DFT results

HSE06 gives Zn2SnSe4 (I-4) a calculated band gap of 1.77 eV.

r2SCAN+rVV10 gives orthorhombic AuNaSe (Pnma) a calculated band gap of 1.52 eV.

r2SCAN+rVV10 predicts that CsHfIO6 (P4122) has a calculated band gap of 1.33 eV.

r2SCAN gives rhombohedral B2BaO6Si (R-3) a calculated band gap of 5.50 eV.

HSE06 predicts that rhombohedral BiHoO6Pb2 (R3) (remark: 4f levels left out) has a calculated band gap of 3.06 eV.

r2SCAN gives hexagonal Pa5Si3 (P63/mcm) a calculated band gap of 0.00 eV.

DD-r2SCANH gives alphaII-O5PV a calculated band gap of 3.98 eV.

r2SCAN+rVV10 predicts that tetragonal BiLuTe (P4/nmm) has a calculated band gap of 0.00 eV.